Computed values

## 4H-SiC channel with an amorphous Y0.9Ti0.1O1.55 dielectric
r²SCAN results
remark: a learned potential made the glass
insulator density: 4.895 g/cm3
electronic contribution to the insulator's dielectric constant: 3.899